Calculations on a surface Co atom (bonded to 7 Si, and to W of the adsorbate; 0.4 Å below the adsorbate-free surface's top heavy atom) beside intact adsorbed WCl5 on Si-terminated bare CoSi2(111) surface (outermost trilayer Si-Co-Si) (surface concentration Γ = 0.91 nm⁻²) with r2SCAN+rVV10 (remark: may be in another magnetic state; at best metastable, as a reacted form is lower) yield a minimum bond distance r_min(Co–Si) of 2.24 Å, a d_max(Co–Si) of 2.47 Å and a d(Co–W_ads) of 2.44 Å.